Calculated properties

We ran r2SCAN meta-GGA on In2AsSe [P4/mmm] and found that its formation energy is -0.4 eV per atom.
When ordered Mg₀.₇₅Hg₀.₂₅O [Cm, #8] is calculated with r2SCAN meta-GGA, the formation energy is -2.2 eV per atom.
We ran HSE06 hybrid DFT on AgGaSeS [I2₁2₁2₁, #24] and found that its formation energy is -0.6 eV per atom.
When NaLa₄S₅ [I4/m, #87] is calculated with r2SCAN+U, the formation energy is -2.3 eV per atom.
When Cd₄BeSe₅ [I4̄, #82] is calculated with r2SCAN+rVV10, the formation energy is -0.8 eV per atom.
We ran HSE06 hybrid DFT on AgCd₂InS₄ [Cm, #8] and found that its formation energy is -0.6 eV per atom.
We ran r2SCAN meta-GGA on otavite (CdCO₃) and found that its formation energy is -1.5 eV per atom. When CdCO3 (R-3c) is measured, the formation enthalpy is -750.6 kJ/mol, or -1.556 eV/atom.
We ran r2SCAN meta-GGA on BaCu2Ga [R-3m] and found that its formation energy is -0.3 eV per atom.
We ran r2SCAN meta-GGA on AgZn₂AlO₄ [I4̄2m, #121] and found that its formation energy is -1.8 eV per atom.
We ran r2SCAN meta-GGA on CuCoO₂ delafossite and found that its formation energy is -1.1 eV per atom.
We ran r2SCAN meta-GGA on Sr₃Cd₁₁ [Immm, #71] and found that its formation energy is -0.3 eV per atom.
We ran r2SCAN meta-GGA on BaPdCd₂ [Cmcm, #63] and found that its formation energy is -0.5 eV per atom.
When Li₄Ti₅V₃O₁₆ [P2/m, #10] is calculated with r2SCAN+U, the formation energy is -2.9 eV per atom.
When purple plague (AuAl₂) is calculated with revTPSS, the formation energy is -0.3 eV per atom. As measured, it has a formation enthalpy of -30.2 kcal/mol (298 K).
We ran r2SCAN meta-GGA on GaTaO₄ [I4₁md, #109] (NM calculation) and found that its formation energy is -2.6 eV per atom.
When AgCu₂SbS₄ [Pmn2₁, #31] is calculated with optB86b-vdW, the formation energy is -0.2 eV per atom.
When Mg₆VO₈ [Fm3̄m, #225] is calculated with r2SCAN+U, the formation energy is -2.9 eV per atom.
We ran r2SCAN meta-GGA on Nb₁₂O₂₉ [C2/m, #12] and found that its formation energy is -2.9 eV per atom.
We ran r2SCAN+rVV10 on BaBi₂O₆ [P3̄1m, #162] and found that its formation energy is -1.5 eV per atom.
When Hg₃Pb₄ [Cm, #8] is calculated with r2SCAN meta-GGA, the formation energy is 0.0 eV per atom.
When ErLuIn [P6₃/mmc, #194] is calculated with r2SCAN meta-GGA, the formation energy is -0.4 eV per atom.
We ran r2SCAN meta-GGA on Ba₅V₅O₁₄ [P3̄m1, #164] and found that its formation energy is -3.0 eV per atom.
We ran r2SCAN meta-GGA on LaThPb₆ [P4/mmm, #123] and found that its formation energy is -0.4 eV per atom.
We ran r2SCAN meta-GGA on In₂GaS₄ [Fd3̄m, #227] and found that its formation energy is -0.7 eV per atom.